First-principles data

formula & symmetry & theory & result \\
\hline
tetragonal BaAgTeCl & P4/nmm & r2SCAN+rVV10 & hole mass (in the ab plane) 0.59 m_e; hole mass (along c) 5.0 m_e \\
monoclinic lithium titanium selenide (Li2TiSe3) & C2/m & r2SCAN meta-GGA & hole mass (at 2° from a) 0.31 m_e; hole mass (along b) 0.37 m_e; hole mass (at 2° from the normal to the ab plane) 3.4 m_e \\
monoclinic barium protactinium zinc phosphide (BaPaZnP3) & P2_1/m & r2SCAN+rVV10 & hole mass (at 5° from the normal to the ab plane) 3.1 m_e; hole mass (along b) 3.7 m_e; hole mass (at 5° from a) 4.5 m_e \\
Ca2TiMoO6 & P21/c & r2SCAN+U & hole mass (at 6° from [10−1]) 4.7 m_e; hole mass (along b) 5.0 m_e; hole mass (at 26° from the normal to the bc plane) 9.1 m_e \\
monoclinic bismuth magnesium sulfide (Bi4MgS7) & Cm & r2SCAN+rVV10 & hole mass (along b) 0.38 m_e; hole mass (at 3° from a) 0.44 m_e; hole mass (at 3° from the normal to the ab plane) 1.9 m_e \\
La2WO6 & P21/c & r2SCAN meta-GGA & hole mass (along b) 3.2 m_e; hole mass (at 16° from c) 8.3 m_e; hole mass (at 16° from the normal to the bc plane) 12 m_e \\
SeF & P1 & r2SCAN+rVV10 & hole mass (along a) 0.92 m_e; hole mass (at 2° from the normal to the ac plane) 1.2 m_e; hole mass (normal to the ab plane) 17 m_e \\
monoclinic AgBi(CO3)2 & C2/c & r2SCAN meta-GGA & hole mass (at 19° from [101]) 1.6 m_e; hole mass (along [10−1]) 10 m_e; hole mass (along b) 23 m_e \\
monoclinic BaTiO3 (BTO) & C2/c & r2SCAN meta-GGA & hole mass (at 13° from c) 6.8 m_e; hole mass (at 13° from the normal to the bc plane) 12 m_e; hole mass (along b) 26 m_e \\
Cs3Mg2CdF9 & P-3m1 & r2SCAN meta-GGA & hole mass (in the ab plane) 4.2 m_e; hole mass (along c) 4.8 m_e \\
triclinic Cu(C2SO4F3)2·4H2O & P-1 & r2SCAN+rVV10 & hole mass (along a) 14 m_e \\
monoclinic K3Yb(PO4)2 & C2/m & r2SCAN meta-GGA & hole mass (along b) 4.7 m_e; hole mass (at 19° from [10−1]) 5.4 m_e; hole mass (at 20° from the normal to the ab plane) 14 m_e \\